DFT results

Compound & Functional & Remark & Adsorption energy difference between the foot of the step and the terrace (step minus terrace, negative if the step is favored) [eV] \\
\hline
one Rh adatom at the triangular-microfaceted B step of the Cu(111) surface & DFT-PBEsol & the adatom is metastable, as it's lower once it enters or rearranges the surface & -1.114 \\
one Cu adatom at the triangular-microfaceted B step of the Rh(111) surface & r2SCAN+rVV10 & the slab's magnetism may be an artefact & -0.716 \\
Ru adatom on Ru(0001) at a B step with a triangular microfacet and Ge at every third edge site & RPBE & the adatom is metastable, as it's lower once it enters or rearranges the surface; functionals disagree on its spin; the added element's arrangement is assumed & -0.336 \\